Formula, Symmetry, Functional, Remark, Formation energy referenced to the Amm2 phases of MgGa2GeN4 and MgAl2GeN4 [meV atom⁻¹]
Mg2Al3GaGe2N8, Cm, HSE06, doubtful: it includes the strain energy of another functional's geometry, 1.130
orthorhombic MgAlGaGeN4, "Ima2, orthorhombic", LDA, -, 0.438